Calculated properties

When a short-circuited TiN(111)/Hf0.5Zr0.5O2(001)/TiN(111) capacitor with a polar Pca2_1 film and Ti-terminated electrodes (8 cation planes thick, ordered alloy, rock-salt TiN strained to fit the film, abrupt single-domain model, polarization counted from cubic fluorite, polarized from bottom to top, with one added H atom between cation planes 2 and 3 from the bottom, one per 79 Å², neutral cell, planes counted from the interface that the polarization points away from) is calculated with r2SCAN+rVV10 (remark: not checked against measurements; the defect may be spread over several sites; the film became distorted at an interface), the Bader charge averaged over the cations in cation plane 7 is 2.53 e and the Bader charge averaged over the cations in cation plane 8 is 1.95 e.

We ran HSE06 on a F_Te center in sphalerite-type CdTe and found that its nearest-neighbor F-Cd distance (charge state -1) is 2.23 Å and its distance of the F atom from the lattice site, charge -1 is 1.22 Å.